Calculated properties

Crystal & Case & Theory & Remark & Result \\
\hline
Tl-substituted InP (F-43m, 1.56% Tl occupancy on the In site, 3.1×10²⁰ cm⁻³) & periodic array of neutral dopants, at the undoped r2SCAN+rVV10 lattice, no spin-orbit coupling & LAK on r2SCAN geometries & not checked against measurements & CB group velocity divided by that of the pristine host, corrected for supercell folding and taken at the level one electron per impurity atom would reach 1.02; retained spectral weight (unfolded conduction band, at the level for 1 electron/dopant) 98 %; proportion of conduction-band wavefunction weight on Tl sites at EF assuming one electron per dopant 10 %; projection of the pristine host conduction band onto the atom the dopant replaces, at the Fermi energy assuming one electron per dopant 0.9 % \\
Sc-substituted InP (F-43m, 3.12% Sc occupancy on the In site, 6.1×10²⁰ cm⁻³) & periodic array of neutral dopants, at the undoped r2SCAN+rVV10 lattice, no spin-orbit coupling & HSE06 on r2SCAN geometries & not checked against measurements & CB group velocity divided by that of the pristine host, corrected for supercell folding and taken at the level one electron per impurity atom would reach 0.89; retained spectral weight (unfolded conduction band, at the level for 1 electron/dopant) 85 %; proportion of conduction-band wavefunction weight on Sc sites at EF assuming one electron per dopant 11 %; projection of the pristine host conduction band onto the atom the dopant replaces, at the Fermi energy assuming one electron per dopant 1.8 % \\
hexagonal InN (P63mc) with Si substituting for 6.25% of the In atoms (2.0×10²¹ cm⁻³) & periodic array of neutral dopants, at the undoped r2SCAN lattice, no spin-orbit coupling & TASK on r2SCAN geometries & not checked against measurements & doped-to-undoped band velocity ratio at the Fermi surface, corrected for supercell band folding 0.92; spectral weight of the band crossing EF after unfolding 81 %; fraction of the band's weight on silicon at the Fermi surface 2.7 %; band weight on replaced host atom (undoped, at FS) 2.4 % \\
Si3Ge (P-4m2) with P on 1.04% of the Si sites (3.8×10²⁰ cm⁻³) & ordered alloy, periodic array of neutral dopants, site beside 4 Si, at the undoped r2SCAN lattice, site symmetry -42m, no spin-orbit coupling & r2SCAN meta-GGA & not checked against measurements; another form is close in energy, and other methods may prefer it & doped-to-undoped band velocity ratio at the Fermi surface, corrected for supercell band folding 1; spectral weight of the band crossing EF after unfolding 99 %; fraction of the band's weight on phosphorus at the Fermi surface 1.0 %; band weight on replaced host atom (undoped, at FS) 0.3 % \\